compound  symmetry  system  theory  remark  result
VTiMoS6  P3m1  on the lattice of WTiMoS6  r²SCAN+rVV10  -  spin polarization around the Fermi energy -21.57 %; largest atomic spin magnetic moment 0.996 μ_B
NiSbU  P6_3/mmc  -  DFT (LDA)  -  spin polarization around the Fermi energy 9.58 %; largest atomic spin magnetic moment 1.325 μ_B
Co2Ga2Se5  P-3m1  under 3 GPa  v2-sregTM  -  spin polarization around the Fermi energy 99.58 %; largest atomic spin magnetic moment 1.107 μ_B
CrTiH5  Immm  -  DFT-PBEsol  doubtful  spin polarization around the Fermi energy -32.80 %
Y3CoZn2  P4/mmm  at 1 GPa  WC  -  spin polarization around the Fermi energy -10.49 %; largest atomic spin magnetic moment 0.755 μ_B
Hf4Fe3Ir  P4/mmm  -  DFT-r2SCAN  doubtful  spin polarization around the Fermi energy 44.85 %
Al3Co3Ni2Ti2  P4mm  -  DFT-PBEsol  -  spin polarization around the Fermi energy 2.80 %
Cr3Pd  Pm-3n  at the lattice parameters of V3Pd  DFT-r2SCAN  -  spin polarization around the Fermi energy -20.64 %; G_Hill 88.11 GPa; E_Hill 221.6 GPa; elastic modulus C11 299.1 GPa; elastic modulus C12 78.63 GPa; elastic modulus C44 75.81 GPa
C6Si2V3W  P3m1  P3m1 site ordering, fraction of unlike pairs = 8%  rMS-RPBEl  -  spin polarization around the Fermi energy 6.37 %; largest atomic spin magnetic moment 0.277 μ_B
Ge4La2MnNi3  P-4m2  -  DFT-PBEsol  doubtful  spin polarization around the Fermi energy 22.54 %
MoS2Se4Sn2  C2/m  -  r²SCAN+rVV10  doubtful  spin polarization around the Fermi energy 59.73 %
AuCu4Tb  F-43m  -  DFT-PBEsol  -  spin polarization around the Fermi energy -69.53 %
CuF6RbSc  P312  at the lattice parameters of RbCuAlF6  DFT-PBEsol  -  spin polarization around the Fermi energy -100 %; largest atomic spin magnetic moment 0.742 μ_B
F6InV  Fm-3m  at the lattice parameters of LuVF6  v2-sregTM  -  spin polarization around the Fermi energy 100 %; largest atomic spin magnetic moment 1.859 μ_B
BaO6RhSc  P-31c  -  DFT-r2SCAN  doubtful: the average over energy may be far from the value at the Fermi level itself, and can even change the other way  spin polarization around the Fermi energy 28.04 %
Se5V  Cmcm  spin-polarized, FM  r²SCAN+D3(BJ)  -  spin polarization around the Fermi energy 42.68 %; largest atomic spin magnetic moment 1.289 μ_B
Co2Cu2Nb3  I4/mmm  under 3 GPa  DFT-r2SCAN  -  spin polarization around the Fermi energy 30.07 %
CeCoIrSi2  F222  -  DFT-PBEsol  -  spin polarization around the Fermi energy 15.33 %; largest atomic spin magnetic moment 0.286 μ_B
Ni4Pt5Rh  P4/mmm  -  DFT-HSE06  -  spin polarization around the Fermi energy -31.25 %; largest atomic spin magnetic moment 1.380 μ_B
FePdS2  P-6m2  under 16 GPa  DFT-HSE06  doubtful  spin polarization around the Fermi energy 47.33 %; largest atomic spin magnetic moment 2.787 μ_B
FeIn5Rh4  P4/mmm  at the lattice parameters of FeCo4In5  TM  doubtful  spin polarization around the Fermi energy -7.07 %
CoNiCl6  P-31m  +1% uniaxial strain along [0001]  rev-vdW-DF2  -  spin polarization around the Fermi energy 98.33 %; largest atomic spin magnetic moment 0.741 μ_B; ΔE vs. the undeformed cell 0.425 meV atom⁻¹; axial stress under uniaxial loading (tensile positive) 0.896 GPa
Fe6In2Pb3Sn  Imm2  under 6 GPa  DFT-PBEsol  not the ground state  spin polarization around the Fermi energy -40.48 %; largest atomic spin magnetic moment 1.842 μ_B
AgEuPt4  F-43m  -  DFT-r2SCAN  not the ground state  spin polarization around the Fermi energy 63.08 %; largest atomic spin magnetic moment 6.348 μ_B